Calculated properties

V3CrIr4 (Cmmm) by DFT-r2SCAN => shear elastic modulus 130 GPa, Young's modulus 334 GPa
IrW15C16 (Fmm2, orthorhombic) by DFT-r2SCAN => density ρ 15.69 g/cm³, energy above the convex hull of competing phases 70 meV/atom, E_coh per atom 7.87 eV/atom, electronic DOS g(E_F) 0.15 per eV per atom